Q: What does r2SCAN give for ZnAlAsS (Pmn2₁, #31)?
A: The modulus of rigidity (G) is 39 GPa and the Young's modulus is 100 GPa.

Experimentally, AlSb (F-43m) has a bulk modulus of 59.2 GPa.
Task: estimate the r²SCAN+rVV10 result for wurtzite AlSb.
Answer: B0 57 GPa

Experimentally, SnS (herzenbergite, Pnma) has a band gap of 1.1 eV (indirect).
Task: estimate the HSE06+D3 result for SnS (Pmn21).
Answer: calculated band gap 1.08 eV

Q: What does r2SCAN give for MgAl3 (Pm-3m)?
A: The B0 is 75 GPa.

Q: What does r2SCAN give for tetragonal Ru₂Si₃ (P4̄c2, #116)?
A: The net magnetic moment μ is 0.00 μB/atom.

Task: estimate the r²SCAN+rVV10 result for ZnSe₂O₅ (Pbcn, #60).
Answer: modulus of rigidity (G) 33 GPa and Young's modulus 86 GPa

Q: What does r2SCAN give for NiIr3O6 (P2/m)?
A: The highest magnetic moment on any atom is 1.57 μ_B, the volume magnetization μ0M is 0.17 T, the spin polarization ratio at the Fermi energy (absolute value) is 50 % and the ferromagnetic stabilization energy relative to the lowest competing magnetic order is 12 meV per magnetic atom.

Task: estimate the r2SCAN result for Cd₂ZnBeTe₄ (I4̄2m, #121).
Answer: cell volume per atom 30.0 A^3/atom